Calculated properties

Within r2SCAN+D3(BJ), TeSe (space group P4/mmm) is found to have a DOS within ~0.4 eV of E_F of 0.565 states/eV per atom.
Within DFT (LDA), SnAl3Ni4 (space group Im-3m) is found to have a DOS within ~0.4 eV of E_F of 0.384 states/eV per atom.
A neutral Cs vacancy in CsSeO4 (space group I41/amd) (24-atom cell) was studied in DFT (PBEsol), where its DOS within ~0.4 eV of E_F equals 0.939 states/eV per atom.
Within revPBE, L10 AuCu (space group P4/mmm) is found to have a DOS within ~0.4 eV of E_F of 0.286 states/eV per atom.
Within DFT (LDA), arsenic at the tellurium position (next to 3 W) in WTaTe4 (space group P-6m2) (1 of 16 replaced) (remark: doubtful: the average over energy may be far from the value at the Fermi level itself, and can even change the other way) is found to have a DOS within ~0.4 eV of E_F of 0.517 states/eV per atom.
1T-NiTe2 (space group P-3m1) was studied in PBE+D3(BJ), where its DOS within ~0.4 eV of E_F equals 0.522 states/eV per atom.
A neutral sulfur-on-palladium antisite in orthorhombic palladium disulfide (space group Pbca) (simulation box of 24 atoms) was studied in DFT (LDA), where its DOS within ~0.4 eV of E_F equals 0.199 states/eV per atom.
Cadmium at the indium position (11-fold site) in In4Ag3 (space group Amm2) (with 6.25% cadmium) was studied in DFT (LDA), where its DOS within ~0.4 eV of E_F equals 0.321 states/eV per atom.
Within DFT (PBE), Al4Ni2NbTi (space group Pmm2) is found to have a DOS within ~0.4 eV of E_F of 0.777 states/eV per atom.
CuSrSb (space group P6_3/mmc) was studied in DFT (PBEsol) (remark: doubtful), where its DOS within ~0.4 eV of E_F equals 0.138 states/eV per atom.
Within vdW-DF, gallium at the tin position in SnGeSe4 (space group P-3m1) (1 of 4 replaced) (remark: doubtful) is found to have a DOS within ~0.4 eV of E_F of 0.321 states/eV per atom.
A neutral tin monovacancy (site 1 of 3) in Sn3SiGe4 (space group P3m1) (simulation box of 32 atoms) was studied in r2SCAN+rVV10, where its DOS within ~0.4 eV of E_F equals 0.225 states/eV per atom.
Arsenic at the selenium position (next to 3 Mo) in MoTiSe4 (space group P-6m2) (with 25% arsenic) was studied in DFT (LDA), where its DOS within ~0.4 eV of E_F equals 0.669 states/eV per atom.
Within DFT (LDA), neutral interstitial ruthenium in fcc ruthenium (simulation box of 27 atoms) is found to have a DOS within ~0.4 eV of E_F of 0.925 states/eV per atom.
MoHfN2 (space group P-6m2) was studied in SCAN, where its DOS within ~0.4 eV of E_F equals 0.407 states/eV per atom.
Within rev-vdW-DF2, WTaS2Se2 (space group P-6m2) (remark: doubtful) is found to have a DOS within ~0.4 eV of E_F of 0.388 states/eV per atom.
Within DFT (LDA), Pd substituting for Ni (site 4 of 4) in PtNi7 (space group C2/m) (14.3% Pd) is found to have a DOS within ~0.4 eV of E_F of 1.567 states/eV per atom, a spin polarisation in the vicinity of the Fermi level of -51.30 %, a total spin moment per cell of 4.479 μB and a largest single-site spin moment (m_max) of 0.731 μB.
ZrHfC2 (space group P4/mmm) was studied in DFT (PBE), where its DOS within ~0.4 eV of E_F equals 0.154 states/eV per atom.
Within SCAN, MoTi3Se4Te3S (space group Pm) is found to have a DOS within ~0.4 eV of E_F of 0.538 states/eV per atom.
A neutral germanium monovacancy (next to 1 C) in Ge3C (space group R3m) (simulation box of 28 atoms) was studied in DFT (r2SCAN), where its DOS within ~0.4 eV of E_F equals 0.157 states/eV per atom.
ZrCl3 (zirconium trichloride) (space group P6_3/mcm) was studied in DFT (PBE) (remark: doubtful), where its DOS within ~0.4 eV of E_F equals 0.318 states/eV per atom.
Within DFT (PBEsol), aluminum at the silicon position in VHfSi (space group P4/nmm) (1 of 8 replaced) is found to have a DOS within ~0.4 eV of E_F of 0.525 states/eV per atom.
Antimony at the tantalum position in IrTaO4 (space group Pmn2_1) (with 25% antimony) was studied in DFT (PBE), where its DOS within ~0.4 eV of E_F equals 0.273 states/eV per atom.
Within DFT (PBE), CoDySi (space group Pnma) is found to have a DOS within ~0.4 eV of E_F of 1.808 states/eV per atom, a spin polarisation in the vicinity of the Fermi level of -65.47 % and a largest single-site spin moment (m_max) of 4.774 μB.